formula, space group, system, functional, remark, result, measured
monoclinic InGaAl2N4, "Cm, #8", "(010) slab, 6.5 Å thick layer", PBE0@PBE, -, computed lowest direct band-gap energy E_dir 3.384 eV, -
LiFeP, P4/nmm, "(100) surface, 9.2 Å film", r2SCAN+rVV10, doubtful: it includes the strain energy of another functional's geometry, surface energy 1.9 J/m², -
orthorhombic MgHf2O5, "Cmcm, #63", -, GGA-PBE, without LO-TO splitting, highest optical phonon frequency at Γ 725 1/cm, -
hexagonal TiMoN2, "P-6m2, #187", "neutral V_Ti, 36-atom supercell", DFT-LDA, -, density of states within about 0.4 eV of the Fermi energy 0.313 states/eV per atom, -
chalcopyrite CGSe, -, "(110) slab, 5.9 Å thick layer", GGA-PBEsol, -, electron affinity (EA) 4.7 eV, CuGaSe2 (I-42d): electron affinity 4 eV
vacancy-ordered double perovskite Cs2TeCl6, Fm-3m, "(111) surface, 12.5 Å film", GGA-PBE, -, ionization energy 6.2 eV, -
tetragonal AlSc2N3, "I4/mmm, #139", -, GGA-PBE, -, computed lowest direct band-gap energy E_dir 0.440 eV, -
hexagonal Li2SO, "P63mc, #186", -, r²SCAN, doubtful: it includes the strain energy of another functional's geometry, "E_mix (ref. LiO and LiS, both P63/mmc) 87.00 meV per atom", -
Ga2Al3P3As2, Imm2, "(100) surface, 5.9 Å film", DFT-LDA, -, ionization energy 5.5 eV, -
hexagonal YNiAl, "P-62m, #189", "neutral Al_Ni (9-fold site), 27 atoms per supercell, pure elements as reference", r²SCAN, doubtful: it includes the strain energy of another functional's geometry, energy of formation 0.4 eV, -
monoclinic Fe2TeSO8F2, "C2, #5", -, GGA-PBEsol, not the ground state, "G_VRH 31.77 GPa; VRH Young's modulus 76.57 GPa; highest Gamma-point phonon wavenumber of the calculated cell 1067 1/cm; largest single-site spin moment (m_max) 3.794 μ_B; E_mix (ref. FeTeO4F and FeSO4F, both C2/c) 13.09 meV per atom; isotropic Poisson ratio (VRH) 0.205", -
monoclinic Hf3TiNb2N6, "C2/m, #12", -, PET-OMAD-S (machine-learned potential), -, lowest q = 0 optical phonon frequency ν_opt (minus sign if imaginary) 86.85 1/cm, -
trigonal NiPd, "P-3m1, #164", "(10-10) slab, 4.7 Å thick layer", GGA-PBE, -, surface energy 1.4 J/m², -
germanium(IV) selenide (GeSe2), -, "film, in (110) orientation,, thickness: approx. 7 Å", GGA-PBEsol, doubtful, N(E_F) 0.350 states/eV per atom, -
trigonal VMoO2, "P-3m1, #164", "(10-10) slab, 4.7 Å thick layer", GGA-PBE, doubtful, computed E_gap 0.0 eV, -
monoclinic IrNiGe2, "P21/m, #11", "(010) slab, 5.4 Å thick layer", GGA-PBE, -, computed E_gap 0.0 eV, -